r2SCAN molecular dynamics predicts that the recoil ejection of Al from the surface of pristine Al(111) after an uptake of 1.2 O atoms nm⁻² (surface-normal outward recoil, Er = 5.224 eV, Al with 9 Al-Al / 1 Al-O bonds to the surface, 0.76 Å below the topmost atom, lateral cell 0.83 nm², 0 K, one trajectory) has a force on Al at 75.3 fs (positive back toward the surface) of 1.18 eV/Å, a force on Al at 93.3 fs (positive back toward the surface) of 0.82 eV/Å, a force on Al at 120.3 fs (positive back toward the surface) of 0.38 eV/Å and a force on Al at 150.3 fs (positive back toward the surface) of 0.24 eV/Å.